Task: estimate the optB86b-vdW on r2SCAN geometries result for Be dissolved in TaC in Fm-3m (rich limits from the elemental reference phases or the onset of spontaneous vacancy formation, neglecting secondary compound phases) (remark: the same calculation in r2SCAN missed its lab check; this route is in doubt).
Answer: activation energy for Ta-vacancy-mediated diffusion at equilibrium under Ta-rich conditions, referenced to the most stable site 8.11 eV and equilibrium activation energy Q for diffusion via Ta vacancies in the C-rich limit, measured from its lowest-energy site 6.73 eV